DFT results

crystal & space group & functional & result \\
\hline
IrCoSi$_{4}$ & P4/mmm, tetragonal & DFT (PBEsol) & N(E) within ~0.2 eV of E$_{F}$ 0.336 states/eV per atom; shear modulus (VRH average) 57.39 GPa; Young's modulus (Voigt–Reuss–Hill average) 156.1 GPa; c$_{11}$ 256.8 GPa; c$_{12}$ 119.3 GPa; c$_{13}$ 167.9 GPa \\
GaLi$_{7}$ & P$\bar{1}$, triclinic & DFT (PBEsol) & N(E) within ~0.2 eV of E$_{F}$ 0.380 states/eV per atom; shear modulus (VRH average) 11.13 GPa; Young's modulus (Voigt–Reuss–Hill average) 28.11 GPa; Poisson's ratio from the Hill-averaged bulk and shear moduli 0.263; longitudinal wave velocity of the polycrystalline aggregate 4.949 km s⁻¹; isotropic aggregate V$_{S}$ 2.808 km s⁻¹ \\